Simulation summary

Within PET-MAD-S 1.6+D3(BJ) (machine-learned potential), a sheet of InGaSe2 (+1.5% biaxial strain in its plane) is found to have a lowest optical phonon at the zone centre (negative if imaginary) of 42.83 cm⁻¹. Within DFT (PBE), In2GeSiO7 [Cm] (+1.5% biaxial strain in the (100) plane) is found to have a lowest optical phonon at the zone centre (negative if imaginary) of 98.03 cm⁻¹. 1T-SnSe2 [P-3m1] (+2.25% uniaxial strain along [11-20]) was studied in revPBE+D3(BJ), where its lowest optical phonon at the zone centre (negative if imaginary) equals 136.2 cm⁻¹. B4N3P [Pmm2] was studied in PBE+D3(BJ), where its lowest optical phonon at the zone centre (negative if imaginary) equals -203.3 cm⁻¹. ThCu2H2 [P6/mmm] was studied in SevenNet-0 (machine-learned potential), where its lowest optical phonon at the zone centre (negative if imaginary) equals 39.72 cm⁻¹. LiTlIn2C2 [P-6m2] was studied in DFT (PBEsol), where its lowest optical phonon at the zone centre (negative if imaginary) equals 28.15 cm⁻¹. Within MACE-MPA-0 (machine-learned potential), PbSi4CGe4 [R3m] is found to have a lowest optical phonon at the zone centre (negative if imaginary) of 18.99 cm⁻¹. Within Tersoff (force field), zinc-blende gallium(III) arsenide [F-43m] (under biaxial strain of -1% in the (110) plane) is found to have a lowest optical phonon at the zone centre (negative if imaginary) of 353.2 cm⁻¹. Within WC, hafnium germanate (HfGeO4) [I-4m2] is found to have a lowest optical phonon at the zone centre (negative if imaginary) of 138.4 cm⁻¹. ordered Ga0.5Al0.5As0.5Sb0.5 [R3m] was studied in PET-MAD-S 1.6+D3(BJ) (machine-learned potential), where its lowest optical phonon at the zone centre (negative if imaginary) equals 58.11 cm⁻¹. ordered In0.8Ga0.2Sb0.4As0.6 [R3m] was studied in PET-OMat-S (machine-learned potential), where its lowest optical phonon at the zone centre (negative if imaginary) equals 27.28 cm⁻¹. Within MACE-MPA-0 (machine-learned potential), ordered Ge0.1Si0.9 [I-4m2] is found to have a lowest optical phonon at the zone centre (negative if imaginary) of 96.80 cm⁻¹.